Simulation summary

Formula  Space group  Case  Theory  Remark  Result
F-43m BeSe(110) on Pna21 BeSiN2(010)  -  -  r2SCAN+rVV10  -  work of separation (WoS) 0.917 J/m^2; smallest cross-interface atomic separation 1.67 Å; potential step due to the interface dipole 0.211 eV
β-Al$_{0.75}$In$_{0.25}$GaO$_3$/β-Al$_{0.5}$In$_{0.25}$Ga$_{1.25}$O$_3$ heterostructure, strained to β-Ga$_2$O$_3$ ($\bar{2}$01)  -  -  a dielectric-dependent hybrid + SOC  -  conduction band offset of the second layer with respect to the first layer -0.241 eV; theoretical energy gap of the first layer 5.53 eV; theoretical energy gap of the second layer 5.18 eV
Im-3m Mo(100) on I4/mmm Sr4As2O(001), fit 2  -  -  r2SCAN+rVV10  this method failed a lab check: work of separation  work of separation (WoS) 1.56 J/m^2
CuAl(10$\bar{1}$) [C2/m]/AlF$_3$(0001) [R$\bar{3}$c] interface  -  -  r2SCAN+rVV10  -  smallest cross-interface atomic separation 1.79 Å; potential step due to the interface dipole -2.54 eV
Fe$_2$Co$_3$  I4/mmm  (110) slab  DFT (r2SCAN)  -  workfunction 4.9 eV
Fm-3m Rb2S(111) on Fd-3m Si(110), fit 2  -  -  r2SCAN+rVV10 with HSE06 band edges  -  valence band offset of the film with respect to the substrate -0.0394 eV; conduction band offset of the film with respect to the substrate 1.80 eV
RuO$_2$(101) [P4$_2$/mnm]/TaS$_2$(0001) [P6$_3$/mmc] interface  -  -  r2SCAN+rVV10  -  work of separation (WoS) 0.422 J/m^2; smallest cross-interface atomic separation 2.69 Å; work function difference (film minus the substrate) -0.745 eV
PbI$_2$(0001) [P6$_3$mc] [4H polytype]/MgF$_2$(100) [P4$_2$/mnm] heterostructure  -  -  r2SCAN+rVV10 with HSE06 band edges  -  valence band offset of the film with respect to the substrate 5.14 eV; conduction band offset of the film with respect to the substrate -2.29 eV
Sc$_2$MgGa$_2$  P4/mbm  (310) slab  DFT (r2SCAN)  -  surface energy 1.4 J/m^2
ScAl$_3$(100) [Pm$\bar{3}$m]/WC(10$\bar{1}$0) [P$\bar{6}$m2] interface  -  -  r2SCAN+rVV10  -  work of separation (WoS) 4.31 J/m^2; smallest cross-interface atomic separation 2.12 Å; work function difference (film minus the substrate) -1.11 eV
In$_{0.9375}$Al$_{0.0625}$As/InP heterostructure, strained to InP (001)  -  -  HSE06 + SOC  -  conduction band offset of the second layer with respect to the first layer 0.383 eV; valence band offset of the first layer with respect to the second layer 0.537 eV; theoretical energy gap of the first layer 0.465 eV; theoretical energy gap of the second layer 1.38 eV
AgBC4N4  P-43m  -  hybrid DFT (HSE06)  -  theoretical direct gap E$_g$^dir 6.09 eV
WP$_2$(111) [Cmc2$_1$]/Bi(0001) [R$\bar{3}$m] interface  -  -  r2SCAN+rVV10  -  work of separation (WoS) 0.923 J/m^2; smallest cross-interface atomic separation 2.80 Å; work function difference (film minus the substrate) 0.536 eV
RuTe$_2$(100) [Pa$\bar{3}$]/ZnIn$_2$Te$_4$(100) [I$\bar{4}$] heterostructure  -  -  r2SCAN+rVV10 with HSE06 band edges  -  valence band offset of the film with respect to the substrate -0.342 eV; conduction band offset of the film with respect to the substrate -1.09 eV
In on Ge(001)  -  -  DFT (r2SCAN)  -  interface energy E$_{int}$ 0.459 J/m^2
Sb$_2$Te$_2$Se(0001) [R$\bar{3}$m]/LaAlO$_3$(110) [Pm$\bar{3}$m] heterostructure  -  -  r2SCAN+rVV10 with HSE06 band edges  -  valence band offset of the film with respect to the substrate 2.38 eV; conduction band offset of the film with respect to the substrate -2.28 eV
ordered Ba$_3$Sb$_{0.5}$P$_{1.5}$  P2$_1$/m  -  r2SCAN+rVV10  -  calculated density 4.34 g/cm³; signed distance to the hull of all other phases (positive above) 17 meV atom⁻¹; cohesive energy E$_c$ 3.93 eV per atom
Pm-3m HoMg(111) on R-3c AlF3(0001)  -  -  r2SCAN+rVV10  this method failed a lab check: work of separation  work of separation (WoS) 1.75 J/m^2
bilayer with GeSe on top of HfNBr  -  -  r2SCAN+rVV10 with HSE06 band edges  this method failed a lab check: barrier for holes  valence band offset of the bottom layer with respect to the top layer -2.04 eV
film of Al(111) [Fm$\bar{3}$m] on CaWO$_4$(101) [I4$_1$/a]  -  -  r2SCAN+rVV10 with HSE06 band edges  this method failed a lab check: a barrier's change between two metals on one substrate  n-type Schottky barrier height 0.978 eV; p-type Schottky barrier height 4.60 eV
Fm-3m Pt(111) on Cmc21 Si2N2O(110), fit 4  -  -  r2SCAN+rVV10 with HSE06 band edges  this method failed a lab check: a barrier's change between two metals on one substrate  n-type Schottky barrier height 4.57 eV; p-type Schottky barrier height 2.08 eV
Pt(100) [Fm$\bar{3}$m]/LuMg(100) [Pm$\bar{3}$m] interface, lattice match 2  -  -  r2SCAN+rVV10  -  work of separation (WoS) 5.55 J/m^2; smallest cross-interface atomic separation 2.51 Å; work function difference (film minus the substrate) 2.60 eV
Pm-3m RbAu(110) on R-3c Al2O3(0001)  -  -  r2SCAN+rVV10 with HSE06 band edges  -  valence band offset of the film with respect to the substrate 3.67 eV; conduction band offset of the film with respect to the substrate -4.34 eV
Ta$_3$N$_5$(001) [Cmcm]/CdCl$_2$(0001) [R$\bar{3}$m] heterostructure  -  -  r2SCAN+rVV10 with HSE06 band edges  -  valence band offset of the film with respect to the substrate 4.07 eV; conduction band offset of the film with respect to the substrate 1.45 eV
F-43m ZnS(110) on Pnma CaTiO3(010), fit 4  -  -  r2SCAN+rVV10  -  work of separation (WoS) 0.779 J/m^2; smallest cross-interface atomic separation 2.06 Å; potential step due to the interface dipole 1.14 eV
MoC(10$\bar{1}$0)–W(110) interface  -  -  r2SCAN+rVV10  -  interfacial cleavage energy 6.13 J/m^2; W$_{adh}$ (upper limit 2 × metal surface energy) 6.13 J/m^2; angle of contact 55.5 °; interface spacing 1.56 Å
TaAs(101) [I4$_1$md]/PdAs$_2$(110) [Pa$\bar{3}$] interface  -  -  r2SCAN+rVV10  -  work of separation (WoS) 2.61 J/m^2; smallest cross-interface atomic separation 2.40 Å; work function difference (film minus the substrate) -0.144 eV
Fd-3m Ti2C(111) on C2/c CaAl4O7(100)  -  -  r2SCAN+rVV10  this method failed a lab check: work of separation  work of separation (WoS) 2.40 J/m^2
SnO on WSe2  -  -  r2SCAN+rVV10 with HSE06 band edges  -  conduction band offset of the top layer with respect to the bottom layer 1.32 eV
GaAsO$_4$(01$\bar{1}$2) [P3$_1$21]/ZrO$_2$(110) [Pca2$_1$] heterostructure  -  -  r2SCAN+rVV10 with HSE06 band edges  -  valence band offset of the film with respect to the substrate -1.25 eV; conduction band offset of the film with respect to the substrate -1.44 eV
P-3m1 BaMg2P2(0001) on P-3m1 BaMg2As2(0001), fit 3  -  -  r2SCAN+rVV10  -  work of separation (WoS) 1.73 J/m^2; smallest cross-interface atomic separation 2.61 Å; potential step due to the interface dipole -0.0652 eV
VCo$_4$Ga$_3$  I4/mmm  -  DFT (r2SCAN)  -  in-plane strain for the best match to the MgO(001) substrate without symmetry breaking 3.3 %; area of the smallest interface cell matching the MgO(001) substrate to within 2% 80 Å²; lattice mismatch strain with MgO(001) for the best simple match that retains symmetry 3.3 %; ε$_{misfit}$ on MgO(001) (best simple lattice match) 3.3 %